Simulation summary

According to ωB97M-V//ωB97X-D3(BJ), gaseous MoF5(NiPr2) (name: (diisopropylamido)pentafluoromolybdenum) (remark: not checked against measurements) has a vertical ionization energy of 9.94 eV, a vertical electron affinity of 3.12 eV, an adiabatic electron affinity of 3.57 eV and an anion vertical detachment energy of 3.90 eV.
According to PBE0-D3(BJ)//ωB97X-D3(BJ), gaseous MgCp(SiH3) (name: (cyclopentadienyl)(silyl)magnesium) (remark: not checked against measurements) has a vertical ionization energy of 8.64 eV, an adiabatic ionization energy of 8.10 eV, an adiabatic electron affinity of 0.26 eV and an anion vertical detachment energy of 0.83 eV.
According to ωB97M-V//ωB97X-D3(BJ), gaseous IrCp(vtms)(CO) (name: carbonyl(cyclopentadienyl)(vinyltrimethylsilane)iridium) (remark: not checked against measurements) has a vertical ionization energy of 7.51 eV and an adiabatic ionization energy of 6.87 eV.
At the B2GP-PLYP-D3(BJ)//ωB97X-D3(BJ) level, gaseous VEt3(OH) (name: triethyl(hydroxo)vanadium) (remark: not checked against measurements) shows a vertical ionization energy of 6.82 eV, an adiabatic ionization energy of 6.39 eV, a vertical electron affinity of 0.63 eV and an adiabatic electron affinity of 1.19 eV.
At the B2GP-PLYP-D3(BJ)//ωB97X-D3(BJ) level, gaseous ScPhCl2 (name: dichloro(phenyl)scandium) (remark: not checked against measurements) shows a vertical ionization energy of 9.64 eV, an adiabatic ionization energy (the cation is rearranged) of 8.03 eV, a vertical electron affinity of 0.89 eV, an adiabatic electron affinity (the anion is rearranged) of 1.42 eV and an anion vertical detachment energy (the anion is rearranged) of 1.68 eV.
At the B2GP-PLYP-D3(BJ)//ωB97X-D3(BJ) level, gaseous AsMe2(OiPr) (name: isopropoxydimethylarsine) (remark: not checked against measurements) shows a vertical ionization energy of 8.67 eV and an adiabatic ionization energy of 7.93 eV.
At the ωB97M-V//ωB97X-D3(BJ) level, gaseous Mo(CO)4(py) (name: tetracarbonyl(pyridine)molybdenum) (remark: not checked against measurements) shows a vertical ionization energy of 7.08 eV, a vertical electron affinity of 0.81 eV, an adiabatic electron affinity of 0.97 eV and an anion vertical detachment energy of 1.19 eV.
At the CCSD(T)//ωB97X-D3(BJ) level, gaseous AlMe(NMe2)2 (name: bis(dimethylamido)(methyl)aluminium) shows a vertical ionization energy of 7.92 eV.
According to CCSD(T)//ωB97X-D3(BJ), gaseous SnCl3(OSiH3) (name: trichloro(siloxo)tin) (remark: not checked against measurements) has a vertical ionization energy of 11.56 eV, a vertical electron affinity of 1.04 eV, an adiabatic electron affinity of 2.31 eV and an anion vertical detachment energy of 3.71 eV.
According to ωB97M-V//ωB97X-D3(BJ), gaseous GaCl2(iPr-amd) (name: dichloro(N,N'-diisopropylacetamidinato)gallium) (remark: not checked against measurements) has a vertical ionization energy of 8.33 eV, an adiabatic ionization energy of 7.99 eV, an adiabatic electron affinity of 0.30 eV and an anion vertical detachment energy of 2.19 eV.
At the r2SCAN-D4//ωB97X-D3(BJ) level, gaseous Sb(OH)(OiPr)2 (name: hydroxodiisopropoxoantimony) (remark: not checked against measurements) shows a vertical ionization energy of 8.93 eV, an adiabatic ionization energy of 8.64 eV, an adiabatic electron affinity of 0.49 eV and an anion vertical detachment energy of 1.92 eV.
At the CCSD(T)//ωB97X-D3(BJ) level, gaseous SiI(NMe2)2 (name: bis(dimethylamido)iodosilicon) (remark: not checked against measurements) shows a vertical ionization energy of 6.88 eV, an adiabatic ionization energy of 5.71 eV, a vertical electron affinity of 0.96 eV, an adiabatic electron affinity of 2.03 eV and an anion vertical detachment energy of 2.84 eV.